Calculated properties

## Pt1 Se1 in R3m, +3% biaxial strain in the (0001) plane
DFT-r2SCAN results
strain normal to the (0001) plane: -2.990 %

## In6NP2As3 in P3m1, +2% biaxial strain in the (0001) plane
DFT-r2SCAN results
strain normal to the (0001) plane: -1.145 %

## BaMgPH in P63mc, -2% biaxial strain in the (0001) plane
DFT-r2SCAN results
strain normal to the (0001) plane: 1.375 %

## H6 Hf1 K2 in P-62m, +0.5% biaxial strain in the (0001) plane
DFT-r2SCAN results
strain normal to the (0001) plane: -0.094 %

## CdIn2SiO6 in R3, +0.75% biaxial strain in the (0001) plane
DFT-r2SCAN results
strain normal to the (0001) plane: -0.627 %

## hafnium(IV) telluride (HfTe2) in P63mc, -1% biaxial strain in the (0001) plane
r²SCAN+rVV10 results
strain normal to the (0001) plane: 0.544 %

## S1 Si1 Te1 in R-3m, -1.5% biaxial strain in the (0001) plane
r²SCAN+D3(BJ) results
strain normal to the (0001) plane: 0.623 %

## ordered In0.5Ga0.5N in R3m, +2% biaxial strain in the (0001) plane
DFT-r2SCAN results
strain normal to the (0001) plane: -1.048 %